First-principles data

Task: estimate the r2SCAN+U result for CuO4VZn in R3.
Answer: net moment 0.00 μB per atom

Q: What does r²SCAN give for B6BeNi2Y3 in Cmmm?
A: The net moment is 0.00 μB per atom.

Q: What does r²SCAN give for Au3Ga in Cmce?
A: The net moment is 0.00 μB per atom.

Q: What does r²SCAN give for beryllium diboride in P63mc?
A: The net moment is 0.00 μB per atom.